DFT results

crystal & space group & system & method & remark & result & experimental value \\
\hline
C40 NbSi2 & P6222 & (0001) surface, 6.6 Å film & LDA & doubtful: it includes the strain energy of another functional's geometry & surface energy per unit area 2.60 J/m2 & - \\
HfRu2Si2 & I4/mmm & (100) surface, 6.1 Å film & r2SCAN & - & workfunction 4.66 eV & - \\
MgCd3Hg3S7 & P1 & Al atom occupying a Hg lattice site (site 1 of 3), 1 in 6 & HSE06 & - & energy of substitution -1.31 eV & - \\
CoGaGe & Pnma & Ir atom occupying a Co lattice site, 1 in 8 & r2SCAN & - & D(E) averaged from about 0.4 eV below to about 0.4 eV above EF 0.506 states/eV per atom & - \\
ZrV2Te6 & C2/m & - & r2SCAN & - & net spin moment 0.35 Bohr magnetons per atom & - \\
RbHoS2 & R-3m & - & HSE06 & not the ground state & computed band gap 3.09 eV & - \\
ordered Hg0.25Zn0.75Se & P3m1 & neutral Se vacancy (site 3 of 4), 32-atom cell & r2SCAN & - & average outward movement of the atoms coordinating the defect site -0.198 angstrom; largest host-atom relaxation distance 0.924 angstrom & - \\
TaNb6MoC4 & P3m1 & neutral C vacancy (site 2 of 4), 48-atom cell & r2SCAN & - & D(E) averaged from about 0.4 eV below to about 0.4 eV above EF 0.470 states/eV per atom & - \\
La4InTe3 & I4/mmm & (100) surface, 12.8 Å film & HSE12 & - & workfunction 3.10 eV & - \\
rock-salt NaCl (001) & - & 14.0 Å film & PBEsol & - & computed smallest direct gap 5.043 eV & bulk NaCl (cubic, Fm-3m): band gap = 8.8 eV \\
PdCo3SiGe3 (010) & Cm & 5.4 Å film & r2SCAN & - & computed band gap 0.00 eV & - \\
BaYCu2Ge2 & P-3m1 & La atom occupying a Ba lattice site, 1 in 4 & PBEsol & - & D(E) averaged from about 0.4 eV below to about 0.4 eV above EF 0.428 states/eV per atom & - \\
MnRhSi & Pnma & - & HSE06 & - & D(E) averaged from about 0.4 eV below to about 0.4 eV above EF 0.190 states/eV per atom; spin polarisation near the Fermi level -5.94 %; largest on-site spin moment 3.981 Bohr magnetons & - \\
ordered BeSe0.5Te0.5 (110) & I-42d & 11.4 Å film & WC & doubtful: it includes the strain energy of another functional's geometry & surface energy per unit area 0.71 J/m2 & - \\
Sc2Co6B & Fm-3m & neutral Co vacancy, 36-atom cell & r2SCAN & doubtful & spin polarisation near the Fermi level -74.63 %; total spin moment per cell 17.78 Bohr magnetons & - \\
NbCuSn (010) & Pnma & 7.8 Å film & r2SCAN & - & surface energy per unit area 1.71 J/m2 & - \\